Calculated properties

compound, space group, system, functional, result
Mn5BGe3, P63/mcm, -, GGA-PBEsol, mean density of states in a window of roughly ±0.4 eV centred on E_F 0.731 states/eV per atom; spin polarization near the Fermi level -12.16 %; maximum spin magnetic moment on a single atom 2.126 μB
Cs3KAg4F12, No. 89, -, GGA-PBEsol, mass density 5.394 g cm⁻³; nearest-neighbor distance averaged over all atoms 2.315 angstrom; a-axis length 6.241 angstrom; c lattice constant 8.672 angstrom; average bond length from Cs to its 12 closest atoms 3.119 angstrom; average bond length from K to its 12 closest atoms 3.058 angstrom
TiRuFeGe, No. 216, "(110) face, film 10.4 angstroms in thickness", GGA-PBEsol, work function 4.4 eV
CdCuSi2P4, No. 82, -, PET-OMAD-S (machine-learned potential), bulk elastic modulus 89 GPa
CaPd2Sn, No. 194, "neutral Ca vacancy, 32 atoms per supercell, pure elements as reference", PET-OMat-S (machine-learned potential), E_f 2.9 eV
Mn2Fe3Ni3, No. 99, "neutral Ni vacancy (next to 4 Fe, 4 Mn and 4 Ni), 32-site supercell", r²SCAN, mean density of states in a window of roughly ±0.4 eV centred on E_F 0.664 states/eV per atom; spin polarization near the Fermi level -52.97 %; total spin moment per cell 71.21 μB; maximum spin magnetic moment on a single atom 3.729 μB
Na3FeF6, No. 14, "neutral F vacancy (site 1 of 3), 40-site supercell", r²SCAN, total spin moment per cell 19 μB; maximum spin magnetic moment on a single atom 4.108 μB
MgI2, P3m1, -, r2SCAN+D3(BJ), orientationally averaged effective hole mass (harmonic average) 0.767 m_0
Y3Si, Pnma, "(010) surface, 9.0 Å film", GGA-PBEsol, mean density of states in a window of roughly ±0.2 eV centred on E_F 1.226 states/eV per atom
Ag3Al5, P4mm, "Pb substituting for Al (site 5 of 5), 1 in 20", DFT-LDA, mean density of states in a window of roughly ±0.4 eV centred on E_F 0.334 states/eV per atom
RbTlI2, No. 160, "(11-20) face, film 12.3 angstroms in thickness", HISS, IP 5.9 eV
Si10C9Br, No. 156, pair in the middle configuration, r²SCAN, calculated largest gap near E_F 0.880 eV; calculated energy of the lowest unoccupied state relative to the highest occupied state 0.363 eV